1. Sr-Ca-Ag compound SrCaAg (space group C2/m), (110) slab, slab thickness = 12.1 Å: TM electronic density of states near the Fermi level (within about 0.2 eV) 0.823 states/eV per atom